{"formula": "Y4Rh3Pt", "sg": "P4/mmm", "case": "+3% biaxial strain parallel to (110)", "xc": "PET-MAD-S 1.6 (machine-learned potential)", "mean atomic volume [Å³/atom]": 21}
{"formula": "Fe5Ni6Al", "sg": "Immm", "xc": "PET-OMat-S (machine-learned potential)", "lowest optical phonon frequency at Γ (imaginary shown as negative) [cm^-1]": 128.7}
{"formula": "Co2Mg3", "sg": "P-3m1", "xc": "r2SCAN", "computed electronic band gap [eV]": 0.0}
{"formula": "Co3CuAl4", "sg": "P3m1", "xc": "r2SCAN", "average DOS within approximately ±0.2 eV of the Fermi level [states/eV per atom]": 0.414, "degree of spin polarisation around EF [%]": -27.20, "largest single-site spin moment (m_max) [μB]": 1.835}
{"formula": "SnSi5", "sg": "R32", "xc": "GAM", "hole eff. mass (directional harmonic avg.) [m_0]": 0.247, "Voigt–Reuss–Hill shear modulus [GPa]": 57.94, "E_Hill [GPa]": 140.2, "elastic stiffness coefficient c11 [GPa]": 167.6, "elastic stiffness coefficient c12 [GPa]": 44.82}
{"formula": "C13H9BrN2O2Se", "sg": "P21/c", "xc": "r2SCAN+D3(BJ)", "computed Eg^dir [eV]": 1.687}
{"formula": "CaSnS2", "sg": "R-3m", "xc": "r2SCAN", "relative energy E_rel (reference: P4/mmm ordering) [meV per atom]": 44.69}
{"formula": "Ga2BP2As", "sg": "I-4m2", "xc": "r2SCAN", "ρ_calc [g/cm³]": 4.444, "mean nearest-neighbour (NN) spacing [angstrom]": 2.228, "unit-cell parameter a [angstrom]": 3.654, "cell length c [angstrom]": 16.07, "⟨dNN⟩ (Ga site, 4-fold coordination) [angstrom]": 2.349}
{"formula": "Mg2SnSiAs4", "sg": "I-4", "case": "+2% biaxial strain in (100), no Poisson relaxation", "xc": "mTASK", "lowest photon energy hν with α ≥ 10 μm⁻¹ [eV]": 2.675, "optical reflectance for 589 nm light [%]": 25.23, "refractive index at 589 nm": 3.018, "optical constant k at λ = 589 nm": 0.001, "refractive index at 193 nm": 1.996, "optical constant k at λ = 193 nm": 2.092}
{"formula": "Ca2CrP3", "sg": "P-1", "case": "-2% biaxial strain parallel to (001)", "xc": "r2SCAN+rVV10", "mean atomic volume [Å³/atom]": 20}
{"formula": "WNi3AlGa", "sg": "P4mm", "xc": "MS-PBEl", "optical reflectance for 589 nm light [%]": 48.62, "refractive index at 589 nm": 3.271, "optical constant k at λ = 589 nm": 2.688, "refractive index at 193 nm": 1.890, "optical constant k at λ = 193 nm": 2.585}
{"formula": "CaLaY2Te4", "sg": "Imma", "case": "Imma configuration, 62% heteroatomic pairs", "xc": "HSE06", "remark": "doubtful: it includes the strain energy of another functional's geometry", "enthalpy of formation [eV per atom]": -1.6}
{"formula": "C6H4S4", "sg": "P-1", "case": "at 0.5 GPa", "xc": "GW (G0W0 from r2SCAN)", "computed electronic band gap [eV]": 3.5}
{"formula": "BaSrYVO6", "sg": "I-4", "xc": "r2SCAN", "computed electronic band gap [eV]": 1.9}
{"formula": "NiAg2Cu2Al5", "sg": "Cm", "xc": "PET-OMat-S (machine-learned potential)", "Voigt–Reuss–Hill shear modulus [GPa]": 51.32, "E_Hill [GPa]": 131.8, "Poisson's ratio νH in the Hill approximation": 0.284, "polycrystalline P-wave velocity [km/s]": 5.398, "S-wave velocity of the polycrystalline material [km/s]": 2.963, "Debye temperature (elastic) [K]": 396.7}
{"formula": "Mg6Ir2Ag", "sg": "P-3m1", "xc": "SCAN+rVV10", "mean atomic volume [Å³/atom]": 17}
{"formula": "Ru6CuRhAl16", "sg": "C2/m", "case": "+3% biaxial strain parallel to (001)", "xc": "PET-OMAD-S (machine-learned potential)", "mean atomic volume [Å³/atom]": 14}
{"formula": "In2Te", "sg": "Cmcm", "case": "2 GPa", "xc": "HSE06", "mean atomic volume [Å³/atom]": 29}
{"formula": "CrCo2Sn", "sg": "Fm-3m", "xc": "PBEsol", "mean atomic volume [Å³/atom]": 13}
{"formula": "Y2Pt2In", "sg": "P4/mbm", "case": "+1.5% biaxial strain in the (001) plane", "xc": "HSE06", "remark": "doubtful", "average DOS within approximately ±0.2 eV of the Fermi level [states/eV per atom]": 0.382, "energy relative to the unstrained structure [meV per atom]": 5.151}
{"formula": "Ga4NP2As", "sg": "Pmm2", "xc": "r2SCAN0", "computed electronic band gap [eV]": 1.9}
{"formula": "rock-salt zinc polonide", "xc": "r2SCAN", "enthalpy of formation [eV per atom]": 0.0}
{"formula": "Ca2AlNbO6", "sg": "Fm-3m", "xc": "r2SCAN", "remark": "doubtful: two programs disagree under PBEsol", "hole eff. mass (directional harmonic avg.) [m_0]": 1.150}
{"formula": "CaScSb2", "sg": "I4/mmm", "case": "+1.2% biaxial strain parallel to (001)", "xc": "PBEsol", "average DOS within approximately ±0.2 eV of the Fermi level [states/eV per atom]": 0.751, "energy relative to the unstrained structure [meV per atom]": 1.883, "average in-plane stress (σxx + σyy)/2 (tensile > 0) [GPa]": 1.069}